{"formula": "CoSi₂ (cobalt disilicide)", "sg": "No. 225", "case": "fluorite-type structure, under a constant hydrostatic pressure of 8 GPa, in tension along [100], other stresses relaxed, stress and strain counted from the hydrostatic state", "xc": "RPBE", "remark": "past the first instability in r2SCAN", "true tensile stress (at 45% tensile strain) [GPa]": 40.1, "true tensile stress (at 47.5% tensile strain) [GPa]": 41.0, "true tensile stress (at 50% tensile strain) [GPa]": 41.8, "true tensile stress (at 52.5% tensile strain) [GPa]": 42.3, "true tensile stress (at 55% tensile strain) [GPa]": 42.7, "true tensile stress (at 57.5% tensile strain) [GPa]": 43.0}
{"formula": "Ge (germanium)", "sg": "No. 227", "case": "in uniaxial strain normal to (111), lateral lattice held", "xc": "PBEsol", "true tensile stress (at 1.2% tensile strain) [GPa]": 1.68, "true tensile stress (at 3% tensile strain) [GPa]": 4.04, "true tensile stress (at 6% tensile strain) [GPa]": 7.42, "true tensile stress (at 9% tensile strain) [GPa]": 10.1, "true tensile stress (at 12% tensile strain) [GPa]": 11.9, "true tensile stress (at 15% tensile strain) [GPa]": 13.1}
{"formula": "GaN", "sg": "P63mc", "case": "wurtzite structure, in tension along [10-11], other stresses relaxed", "xc": "PBEsol", "true tensile stress (at 15% tensile strain) [GPa]": 32.7, "true tensile stress (at 17.5% tensile strain) [GPa]": 35.2, "true tensile stress (at 18.8% tensile strain) [GPa]": 35.3, "true tensile stress (at 19.4% tensile strain) [GPa]": 35.0, "true tensile stress (at 19.7% tensile strain) [GPa]": 32.3}
{"formula": "Si (silicon)", "sg": "No. 227", "case": "ordered alloy formed by replacing 1 out of every 32 Si atoms with As, neutral Si31As cell of symmetry I-43m, in tension along [111], other stresses relaxed", "xc": "r2SCAN", "remark": "run without spin, though a magnetic state lies lower at the highest stress", "true tensile stress (at 1% tensile strain) [GPa]": 1.55, "true tensile stress (at 2.5% tensile strain) [GPa]": 3.99, "true tensile stress (at 5% tensile strain) [GPa]": 8.17, "true tensile stress (at 7.5% tensile strain) [GPa]": 12.0, "true tensile stress (at 10% tensile strain) [GPa]": 15.3, "true tensile stress (at 12.5% tensile strain) [GPa]": 17.5}
{"formula": "BAs (boron arsenide)", "sg": "No. 216", "case": "in tension along [111], other stresses relaxed", "xc": "PBEsol", "true tensile stress (at 15% tensile strain) [GPa]": 29.3, "true tensile stress (at 17.5% tensile strain) [GPa]": 28.7, "true tensile stress (at 20% tensile strain) [GPa]": 24.7}
{"formula": "Rh (rhodium metal)", "sg": "No. 225", "case": "under a constant hydrostatic tension of 2 GPa, in tension along [100], other stresses relaxed, stress and strain counted from the hydrostatic state", "xc": "r2SCAN", "remark": "run without spin, though a magnetic state lies lower at the highest stress", "true tensile stress (at 1% tensile strain) [GPa]": 3.19, "true tensile stress (at 2.5% tensile strain) [GPa]": 7.79, "true tensile stress (at 5% tensile strain) [GPa]": 14.8, "true tensile stress (at 7.5% tensile strain) [GPa]": 20.9, "true tensile stress (at 10% tensile strain) [GPa]": 25.9}
{"formula": "TiN (titanium mononitride)", "sg": "No. 225", "case": "in uniaxial strain normal to (100), lateral lattice held", "xc": "RPBE", "remark": "past the first instability in r2SCAN", "true tensile stress (at 9% tensile strain) [GPa]": 28.3, "true tensile stress (at 12% tensile strain) [GPa]": 31.0, "true tensile stress (at 15% tensile strain) [GPa]": 31.6, "true tensile stress (at 18% tensile strain) [GPa]": 30.8}
{"formula": "ZrN (zirconium mononitride)", "sg": "No. 225", "case": "in tension along [100], other stresses relaxed", "xc": "PBEsol", "remark": "past the first instability in r2SCAN", "true tensile stress (at 10% tensile strain) [GPa]": 30.8, "true tensile stress (at 12.5% tensile strain) [GPa]": 31.5, "true tensile stress (at 15% tensile strain) [GPa]": 30.8}
{"formula": "Si₃N₄ (silicon nitride)", "sg": "No. 176", "case": "β-Si3N4-type structure, in tension along [2-1-10], other stresses relaxed", "xc": "PBEsol", "true tensile stress (at 1% tensile strain) [GPa]": 3.14, "true tensile stress (at 2.5% tensile strain) [GPa]": 7.94, "true tensile stress (at 5% tensile strain) [GPa]": 16.0, "true tensile stress (at 7.5% tensile strain) [GPa]": 23.9, "true tensile stress (at 10% tensile strain) [GPa]": 31.6, "true tensile stress (at 12.5% tensile strain) [GPa]": 38.7}
{"formula": "TaN (tantalum mononitride)", "sg": "No. 187", "case": "WC-type structure, under a constant hydrostatic tension of 2 GPa, in tension along [0001], other stresses relaxed, stress and strain counted from the hydrostatic state", "xc": "PBEsol", "true tensile stress (at 1% tensile strain) [GPa]": 7.67, "true tensile stress (at 2.5% tensile strain) [GPa]": 18.5, "true tensile stress (at 5% tensile strain) [GPa]": 34.9, "true tensile stress (at 7.5% tensile strain) [GPa]": 49.5, "true tensile stress (at 10% tensile strain) [GPa]": 62.5, "true tensile stress (at 12.5% tensile strain) [GPa]": 73.9}
{"formula": "AlN (aluminum nitride)", "sg": "No. 186", "case": "ordered alloy formed by replacing 1 out of every 8 Al atoms with Ca, wurtzite structure, neutral Al7CaN8 cell of symmetry Cm, in tension along [0001], other stresses relaxed", "xc": "RPBE", "remark": "the cell distorts with no load, and only one orientation of that was followed", "true tensile stress (at 11.2% tensile strain) [GPa]": 24.4, "true tensile stress (at 11.9% tensile strain) [GPa]": 24.5}
{"formula": "Pd2Al3", "sg": "P-3m1", "case": "D513 structure, in tension along [0001], other stresses relaxed", "xc": "PBEsol", "true tensile stress (at 1% tensile strain) [GPa]": 2.23, "true tensile stress (at 2.5% tensile strain) [GPa]": 5.25, "true tensile stress (at 5% tensile strain) [GPa]": 9.03, "true tensile stress (at 7.5% tensile strain) [GPa]": 11.7, "true tensile stress (at 10% tensile strain) [GPa]": 13.6, "true tensile stress (at 12.5% tensile strain) [GPa]": 14.9}
{"formula": "SrTiO₃ (STO)", "sg": "No. 221", "case": "cubic perovskite structure, in tension along [111], other stresses relaxed", "xc": "r2SCAN", "remark": "in r2SCAN the structure is unstable, or nearly so, even before it's strained; run without spin, though a magnetic state lies lower at the highest stress", "true tensile stress (at 1% tensile strain) [GPa]": 2.97, "true tensile stress (at 2.5% tensile strain) [GPa]": 7.24, "true tensile stress (at 5% tensile strain) [GPa]": 13.9, "true tensile stress (at 7.5% tensile strain) [GPa]": 19.9, "true tensile stress (at 10% tensile strain) [GPa]": 25.5, "true tensile stress (at 12.5% tensile strain) [GPa]": 30.5}
{"formula": "TiSi₂ (titanium disilicide)", "sg": "No. 70", "case": "C54 structure, axes b < a < c, in tension along [101], other stresses relaxed", "xc": "PBEsol", "true tensile stress (at 1% tensile strain) [GPa]": 2.12, "true tensile stress (at 2.5% tensile strain) [GPa]": 5.24, "true tensile stress (at 5% tensile strain) [GPa]": 10.2, "true tensile stress (at 7.5% tensile strain) [GPa]": 14.7, "true tensile stress (at 10% tensile strain) [GPa]": 18.4, "true tensile stress (at 12.5% tensile strain) [GPa]": 21.1}
{"formula": "MgO (magnesia)", "sg": "No. 225", "case": "in tension along [100], other stresses relaxed", "xc": "RPBE", "true tensile stress (at 1% tensile strain) [GPa]": 1.90, "true tensile stress (at 2.5% tensile strain) [GPa]": 4.32, "true tensile stress (at 5% tensile strain) [GPa]": 7.40, "true tensile stress (at 7.5% tensile strain) [GPa]": 9.53, "true tensile stress (at 10% tensile strain) [GPa]": 10.9}
{"formula": "BN (boron nitride)", "sg": "No. 216", "case": "in tension along [100], other stresses relaxed", "xc": "PBEsol", "true tensile stress (at 1% tensile strain) [GPa]": 7.22, "true tensile stress (at 2.5% tensile strain) [GPa]": 18.1, "true tensile stress (at 5% tensile strain) [GPa]": 36.2, "true tensile stress (at 7.5% tensile strain) [GPa]": 53.8, "true tensile stress (at 10% tensile strain) [GPa]": 70.8, "true tensile stress (at 12.5% tensile strain) [GPa]": 87.0}
{"formula": "PtAl₂ (platinum dialuminide)", "sg": "No. 225", "case": "fluorite-type structure, in tension along [100], other stresses relaxed", "xc": "PBEsol", "remark": "past the first instability in r2SCAN", "true tensile stress (at 55% tensile strain) [GPa]": 38.2, "true tensile stress (at 57.5% tensile strain) [GPa]": 37.9, "true tensile stress (at 60% tensile strain) [GPa]": 37.4}
{"formula": "SiC (silicon carbide)", "sg": "No. 216", "case": "in tension along [110], other stresses relaxed", "xc": "PBEsol", "true tensile stress (at 1% tensile strain) [GPa]": 4.46, "true tensile stress (at 2.5% tensile strain) [GPa]": 10.7, "true tensile stress (at 5% tensile strain) [GPa]": 19.9, "true tensile stress (at 7.5% tensile strain) [GPa]": 27.9, "true tensile stress (at 10% tensile strain) [GPa]": 34.5, "true tensile stress (at 12.5% tensile strain) [GPa]": 40.0}
{"formula": "AuAl₂ (purple gold)", "sg": "No. 225", "case": "fluorite-type structure, in tension along [100], other stresses relaxed", "xc": "PBEsol", "remark": "past the first instability in r2SCAN", "true tensile stress (at 32.5% tensile strain) [GPa]": 20.0, "true tensile stress (at 35% tensile strain) [GPa]": 20.2, "true tensile stress (at 37.5% tensile strain) [GPa]": 20.2, "true tensile stress (at 40% tensile strain) [GPa]": 20.0, "true tensile stress (at 42.5% tensile strain) [GPa]": 19.5}
{"formula": "NiAl (nickel monoaluminide)", "sg": "No. 221", "case": "in tension along [111], other stresses relaxed", "xc": "PBEsol", "true tensile stress (at 1% tensile strain) [GPa]": 2.87, "true tensile stress (at 2.5% tensile strain) [GPa]": 6.70, "true tensile stress (at 5% tensile strain) [GPa]": 12.0, "true tensile stress (at 7.5% tensile strain) [GPa]": 16.0, "true tensile stress (at 10% tensile strain) [GPa]": 19.0, "true tensile stress (at 12.5% tensile strain) [GPa]": 21.0}
{"formula": "Mo (molybdenum)", "sg": "No. 229", "case": "in uniaxial strain normal to (110), lateral lattice held", "xc": "PBEsol", "true tensile stress (at 1.2% tensile strain) [GPa]": 5.08, "true tensile stress (at 3% tensile strain) [GPa]": 12.0, "true tensile stress (at 6% tensile strain) [GPa]": 21.9, "true tensile stress (at 9% tensile strain) [GPa]": 29.6, "true tensile stress (at 12% tensile strain) [GPa]": 35.3, "true tensile stress (at 15% tensile strain) [GPa]": 39.4}
{"formula": "Cu (copper)", "sg": "No. 225", "case": "in uniaxial strain normal to (100), lateral lattice held", "xc": "RPBE", "remark": "past the first instability in r2SCAN", "true tensile stress (at 36% tensile strain) [GPa]": 20.6, "true tensile stress (at 39% tensile strain) [GPa]": 20.3}
{"formula": "GaAs (gallium(III) arsenide)", "sg": "No. 216", "case": "under a constant hydrostatic tension of 2 GPa, in tension along [111], other stresses relaxed, stress and strain counted from the hydrostatic state", "xc": "r2SCAN", "true tensile stress (at 1% tensile strain) [GPa]": 1.31, "true tensile stress (at 2.5% tensile strain) [GPa]": 3.14, "true tensile stress (at 5% tensile strain) [GPa]": 5.88, "true tensile stress (at 7.5% tensile strain) [GPa]": 8.15, "true tensile stress (at 10% tensile strain) [GPa]": 9.82, "true tensile stress (at 12.5% tensile strain) [GPa]": 10.7}
{"formula": "W (tungsten)", "sg": "No. 229", "case": "in tension along [211], other stresses relaxed", "xc": "RPBE", "true tensile stress (at 15% tensile strain) [GPa]": 28.4, "true tensile stress (at 17.5% tensile strain) [GPa]": 28.1, "true tensile stress (at 20% tensile strain) [GPa]": 21.7}